First-principles data

formula	space group	method	result
FeNbO4	F-43m	PBE	density 2.25 g/cm3; cohesion energy 6.11 eV per atom
Tm3AuO	Pm-3m, #221	PBE	density 12.07 g/cm3; decomposition energy ΔE_d (compound minus competing phases) 139 meV atom⁻¹; DOS at the Fermi level 0.65 per eV per atom
high-temperature Li3InBr6	-	r2SCAN+rVV10	density 4.11 g/cm3; decomposition energy ΔE_d (compound minus competing phases) 27 meV atom⁻¹; cohesion energy 3.06 eV per atom
zirconium monobromide (ZrBr)	P-3m1, #164	r2SCAN+rVV10	density 5.76 g/cm3; decomposition energy ΔE_d (compound minus competing phases) 87 meV atom⁻¹; cohesion energy 4.83 eV per atom; DOS at the Fermi level 0.43 per eV per atom
TlCuFe2Te4	Fmm2, #42	r2SCAN+rVV10	density 5.66 g/cm3; decomposition energy ΔE_d (compound minus competing phases) 118 meV atom⁻¹; cohesion energy 3.34 eV per atom
Na2LiAs	P63/mmc, #194	r2SCAN	density 2.47 g/cm3; decomposition energy ΔE_d (compound minus competing phases) -4 meV atom⁻¹; cohesion energy 2.30 eV per atom
NiMnS2	R3m, #160	r2SCAN	density 3.96 g/cm3; decomposition energy ΔE_d (compound minus competing phases) 81 meV atom⁻¹; cohesion energy 4.17 eV per atom; DOS at the Fermi level 0.42 per eV per atom
CaMnO3	Pnma	r2SCAN+U+rVV10	density 4.64 g/cm3; decomposition energy ΔE_d (compound minus competing phases) -2 meV atom⁻¹